An In atom (bonded to 5 O; to 6 O without the defect; 3.09 Å from the defect) at interstitial H (charge +1; as a hydroxyl; nearest metals In at 2.5 Å, In at 2.8 Å, In at 2.9 Å, In at 3.1 Å and In at 3.1 Å) in amorphous 3:1:1 indium-gallium-zinc oxide was studied in r²SCAN (remark: not checked against measurements; a learned potential made the glass; without the cell's charged background, about 0.2 eV higher per unit of positive charge; with the core hole its sign may differ), where its initial-state In 1s core-level shift (CLS) from the mean In binding energy in the defect-free film equals 0.38 eV and its In 1s binding energy shift in the initial-state approximation, relative to the same atom without the defect equals 0.30 eV.
Within transition-state theory on rev-vdW-DF2//r2SCAN+rVV10, the reaction N-AlEt2* + NH3 → N-AlEt(NH2)* + C2H6 (co-reactant's ligand exchange; following N-H* + AlEt3 → N-AlEt2* + C2H6; the grafted Al is bonded to one N and two NH2 of the surface) on β-Si3N4(0001) with 6.0 NH2 and 6.0 NH per nm² (1.50 nm² cell) (remark: r2SCAN+rVV10 missed its lab check on barriers; a higher saddle may lie on the way; a lower path may exist) is found to have a log10 of the rate in s⁻¹ per unoccupied site for gas-phase reactant at 1 Torr crossing the barrier at 100 °C of -16.4, a log10 of the rate in s⁻¹ per unoccupied site for gas-phase reactant at 1 Torr crossing the barrier at 200 °C of -12.5, a log10 of the rate in s⁻¹ per unoccupied site for gas-phase reactant at 1 Torr crossing the barrier at 300 °C of -9.9, a log10 of the rate in s⁻¹ per unoccupied site for gas-phase reactant at 1 Torr crossing the barrier at 400 °C of -8.0, a log10 k_ads→TS (k in s⁻¹) at 100 °C of -10.1 and a log10 k_ads→TS (k in s⁻¹) at 200 °C of -5.4.
an isolated neutral Ti–Fe atom pair (lowest electronic state found, positive if the Fe end is positive) was studied in scalar-relativistic r2SCAN, where its dipole moment with the atoms 0.5 Å apart equals -1.30 D, its dipole moment with the atoms 0.6 Å apart equals 1.73 D, its dipole moment with the atoms 0.7 Å apart equals -0.87 D, its dipole moment with the atoms 0.8 Å apart equals -1.95 D, its dipole moment with the atoms 0.9 Å apart equals -2.36 D and its dipole moment with the atoms 1 Å apart equals -2.43 D.
SiH3N(CH3)2* → N(CH3)2* + SiH3* on Si-terminated TaSi2(10-12) was studied in r2SCAN+rVV10//rev-vdW-DF2 (remark: not checked against measurements), where its energy change of the surface reaction, each species adsorbed on its own equals -0.28 eV.
Within r2SCAN+rVV10 on rev-vdW-DF2 geometries, an ordered monolayer of the carboxylic acid C13H10O2 (R-COOH → RCOO* + H*, R = biphenyl-4-yl, H* on a surface anion) on bare monoclinic HfO2(-111) substrate (4.58 molecules per nm², 2 per cell) (remark: not checked against measurements) is found to have an energy of reaction per attached molecule starting from the unfunctionalised substrate and the gas (negative if downhill) of -2.96 eV.
Within B3LYP-D4/C-PCM, the first transition state in the aqueous cleavage of the B-O bond of B(OH)2-OSi(OH)3 (a cluster model of borosilicate glass) by H2O2 (keeping its O-O bond) (3 further explicit waters, etchant at 1 mol/L, associative path; at this point: B-O forms and H transfer) is found to have a d(B–O) for the bond to the leaving group of 1.437 angstrom, a magnitude of the imaginary wavenumber of 500 cm^-1, a bond-forming B–O distance of 1.622 angstrom and a bond angle between the attacking and departing groups of 108 deg.
The initial uptake of tricarbonyl(2,3-dimethylbutadiene)ruthenium with no inhibitor on bare Ru(0001) vs. amorphous Si3N4, NH2 and NH densities 4.3 and 4.3 nm⁻² (precursor at 10 Pa) was studied in transition-state theory on optB88-vdW//r2SCAN+rVV10 (no better than guessing on published processes) (remark: r2SCAN+rVV10 missed its lab check on sticking probabilities; first steps on ideal surfaces, not a film's selectivity; one patch of a glass that a learned potential made; the slab has a lower form; this approach missed its lab check on selectivity; uptake on Ru(0001) may be too high), where its decadic logarithm of the uptake rate ratio r(Ru(0001))/r(Si3N4) at 150 °C equals 14.2, its decadic logarithm of the uptake rate ratio r(Ru(0001))/r(Si3N4) at 250 °C equals 12.3 and its decadic logarithm of the uptake rate ratio r(Ru(0001))/r(Si3N4) at 350 °C equals 11.0.
Within rev-vdW-DF2, solid Cu(acac)2 (molecular crystal, space group P21/c, 2 formula units per primitive cell) is found to have a dens. of 1.630 g/cm^3, a unique-axis length of 4.621 angstrom and a wavenumber of the softest optical mode at Γ of 36 cm^-1.
An O atom (bonded to 2 In, 1 Ga and 1 Zn; 3.17 Å from the defect) at an O vacancy (charge +2; the missing O was bonded to 1 In and 1 Ga; nearest metals In at 2.4 Å, Ga at 2.5 Å, In at 3.0 Å, Ga at 3.3 Å and Zn at 3.3 Å) in underdense amorphous InGaZnO4 of density 4.75 g/cm³ was studied in LAK on r2SCAN geometries (remark: such values missed their lab check; a learned potential made the glass; includes a lasting rearrangement of the glass), where its electric quadrupole coupling constant C_Q of the O-17 nucleus equals 3.24 MHz.
Within DLPNO-CCSD(T)/CBS//B3LYP-D4 plus ωB97M-V/SMD solvation, the cleavage of the Si–Si bond in the Si cluster model SiH2(SiH3)-SiH3 by HF in water (3 further explicit waters, etchant at 1 mol/L, direct path with no adduct) (remark: this method missed its lab check; the change with temperature is unreliable) is found to have a log₁₀(k_TST/s⁻¹) per bond (80 °C, [etchant] = 1 M) of -5.8.
Within r2SCAN with semicore states, a Zn atom (bonded to 4 O at 1.94 to 2.03 Å) in amorphous Ga-Zn mixed oxide with a molar Ga-to-Zn ratio of 1:5 (defect-free, quenched sample 1) (remark: such values missed their lab check; a learned potential made the glass) is found to have a C_Q(⁶⁷Zn) of -22.2 MHz.
Within HSE06 on r2SCAN geometries, the aluminum arsenide AlAs (F-43m) (in shear on (111) along [11-2], other stresses relaxed) (remark: the same calculation in r2SCAN missed its lab check; another distortion may set in much earlier) is found to have a theoretical strength in shear τth (estimated at the strain of the r²SCAN stress peak) of 6.47 GPa.
Within RPBE, Mo self-diffusion along the Σ3 (112)[1-10] symmetric tilt grain boundary in bcc Mo (remark: the same calculation in r2SCAN missed its lab check) is found to have a vacancy migration barrier along [1-10] (Mo vacancy) of 1.21 eV, a vacancy migration barrier along [11-1] (Mo vacancy) of 0.99 eV and an activation energy for Mo self-interstitial migration along [11-1] of 0.00 eV.
Within DD-r2SCAN, the As_Si-N_Si complex in diamond cubic Si (Fd-3m) (in its lowest form at each charge) is found to have an algebraically smallest eigenvalue of Pij, the elastic dipole tensor, in the 0 charge state (positive if the crystal expands) of -19.5 eV, an intermediate eigenvalue of the elastic dipole tensor in charge state 0 (positive for lattice expansion) of -19.5 eV and a maximum eigenvalue of the elastic dipole tensor Pij for q = 0 (positive = expansive) of 4.5 eV.
Within r²SCAN, an In atom (neighbours O at 2.13, 2.22, 2.22 and 2.25 Å; H at 1.95 Å; nearest metal Zn at 3.15 Å; 1.95 Å from the defect) at an O vacancy holding one H (charge 0; as H on metal; the missing O was bonded to 2 In and 2 Zn; nearest metals In at 1.9 Å, In at 2.2 Å, Zn at 2.3 Å, Zn at 2.5 Å and In at 3.5 Å) in amorphous 1:1:4 indium-gallium-zinc oxide (remark: not checked against measurements; a learned potential made the glass; it may ionize in a larger cell; this method's Ga and In couplings were 30 to 70% too small in two measured radicals; the isotropic part lacks core polarization; this form is never the stable one in HSE06) is found to have a ¹¹⁵In Fermi contact hyperfine coupling of 982 MHz, a principal ¹¹⁵In hyperfine coupling constant of least magnitude of 932 MHz, a middle eigenvalue of the In-115 hyperfine matrix (ordered by magnitude) of 934 MHz and a largest-magnitude principal value of the ¹¹⁵In hyperfine tensor of 1082 MHz.
the gas-phase reaction CH3CHNH → CH3CN + H2 was studied in RPBE//PBE0-D3(BJ) (remark: the same calculation in ωB97M-V missed its lab check on main-group barriers), where its activation enthalpy ΔH‡ at 298 K, one step equals 350.4 kJ/mol.
Within r2SCAN+rVV10, adsorbed SiH3(NiPr2) on the Si0.5Ge0.5(100)-2×1 surface with singly H-terminated dimers (one H per dimer atom) (coverage 0.82 per nm², intact) (remark: one random arrangement of the alloy) is found to have an E_def(surface) of 0.00 eV, an adsorbate deformation energy of 0.01 eV, an interaction energy between the distorted adsorbate and distorted surface of -0.46 eV and a non-local van der Waals contribution to the adsorption energy of -0.38 eV.
Within r²SCAN, an O atom (bonded to 1 Ga and 2 Zn; 3.14 Å from the defect) at an O vacancy holding one H (charge +1; as H on metal; the missing O was bonded to 2 Ga and 1 Zn; nearest metals Ga at 1.8 Å, Ga at 2.1 Å, Ga at 3.2 Å, Zn at 3.4 Å and Zn at 3.4 Å) in amorphous 1:1:2 indium-gallium-zinc oxide (remark: not checked against measurements; a learned potential made the glass; includes a lasting rearrangement of the glass; without the cell's charged background, about 0.2 eV higher per unit of positive charge; with the core hole its sign may differ) is found to have an initial-state O 1s core-level shift (CLS) from the mean O binding energy in the defect-free film of -0.04 eV and an O 1s binding energy shift in the initial-state approximation, relative to the same atom without the defect of 0.05 eV.
Within LAK on r2SCAN+rVV10 geometries, 2H-WS2 (P63/mmc) substitutionally doped with phosphorus to 3.7×10²⁰ cm⁻³ (1% of the sulfur sites) (bulk layered crystal, periodic array of neutral dopants, at the undoped r2SCAN+rVV10 lattice, no spin-orbit coupling) (remark: not checked against measurements) is found to have a free-hole-to-acceptor ratio p/NA of 1.
Within r2SCAN ΔSCF on r2SCAN+rVV10 geometries, a Si atom (in C6H14NSi; bonded to N, and to 3 Ru of the surface) of reacted SiH3(NiPr2) (split into C6H14NSi (on Ru) and 3 × H (on Ru)) on adsorbate-free Ru (0001) facet (coverage 0.99 per nm²) (remark: not checked against measurements; other products may be lower) is found to have a ΔEB(Si 2p3/2) relative to Si bound to 3 H and N in gaseous SiH3(NiPr2), after adding the work function Φ of the adsorbate-free surface of -2.24 eV, an initial-state part of the Si 2p3/2 shift (relative to Si bonded to 3 H and N in gaseous SiH3(NiPr2), after adding the adsorbate-free surface's work function) of 1.23 eV and a final-state (screening) part of the Si 2p3/2 shift (relative to Si bonded to 3 H and N in gaseous SiH3(NiPr2), after adding the adsorbate-free surface's work function) of -3.47 eV.
Within r2SCAN-D4//ωB97X-D3(BJ), the gas-phase dissociation Zn(acac) → Zn + acac (acac: acetylacetonato) (remark: not checked against measurements) is found to have a D_0 of 1.87 eV.
Ti(OMe)4 adsorbed on hydroxylated monoclinic ZrO2(-111), with 4.5 bridging OH per nm² (coverage 0.75 per nm², intact) was studied in r2SCAN+rVV10 (remark: a bond of the surface opens), where its adsorbate net charge from Bader analysis equals -0.06 e and its shift in the local vacuum level above the surface upon adsorption equals -0.34 eV.
gaseous ReMe4 (name: tetramethylrhenium) was studied in ωB97M-V//ωB97X-D3(BJ), where its Re 5d character of the orbital vacated on vertical ionization equals 88 %, its H 1s character of the orbital vacated on vertical ionization equals 11 % and its rms radius of the hole orbital for vertical ionization equals 1.4 angstrom.
Within HSE06 on r2SCAN+rVV10 geometries, R3c-LiNbO3, 180° wall on (10-10) (the X wall) (remark: not checked against measurements) is found to have a theoretical bandgap (of a single domain, on the supercell's k-mesh) of 5.02 eV, a theoretical bandgap (with the walls, on the supercell's k-mesh) of 4.19 eV, a ΔEv (relative to single domain) of 0.19 eV and a ΔE_CBM (vs. single domain) of -0.65 eV.